gaseous RhBr4 (name: rhodium tetrabromide) was studied in PBE0-D3(BJ)//ωB97X-D3(BJ) (remark: not checked against measurements), where its vertical ionization energy equals 9.38 eV, its adiabatic ionization energy equals 9.10 eV and its vertical electron affinity equals 3.80 eV.
Within CCSD(T)//ωB97X-D3(BJ), dissociative attachment (e + LuBr → Lu + Br⁻, gas phase) (remark: not checked against measurements; includes a large, rough spin-orbit shift; an atom's spin-orbit lowering may be too small) is found to have a thermochemical threshold energy at 0 K of 1.67 eV.
Within RPBE on r²SCAN geometries, Sn diffusing by the vacancy mechanism in nickel monosilicide (NiSi) [Pnma] (substitutional on the Si site, paired with a Si vacancy, b < a < c setting) (remark: not checked against measurements) is found to have a solute-vacancy binding energy (positive if they attract) of 0.34 eV.
Within r2SCAN, an O atom (bonded to 2 In and 1 Ga; 3.60 Å from the defect) at an O vacancy holding one H (charge -1; as H on metal; the missing O was bonded to 2 In and 1 Ga; nearest metals Ga at 1.5 Å, In at 1.7 Å, In at 2.3 Å, Ga at 3.8 Å and In at 3.9 Å) in amorphous InGaZnO_x (In/Ga/Zn molar ratio 2/1/1) (remark: not checked against measurements; a learned potential made the glass; metals trap two of the electrons, and in HSE06 such forms are almost never as stable as charge +1; without the cell's charged background, about 0.2 eV higher per unit of positive charge; with the core hole its sign may differ) is found to have an initial-state O 1s binding-energy shift (relative to its element's mean in the defect-free film) of 0.11 eV and an initial-state O 1s binding-energy shift (relative to the same atom without the defect) of 0.02 eV.